Within HSE06, Sr on Hf's site next to Sr on Hf's site in monoclinic HfO2 (space group P21/c) (remark: the host may rearrange around Sr_Hf–Sr_Hf(-2); the host may rearrange around Sr_Hf(0)) is found to have a binding energy E_b (positive if bound) for Sr_Hf²⁻ + Sr_Hf⁰ → (Sr_Hf–Sr_Hf)²⁻ of 1.25 eV.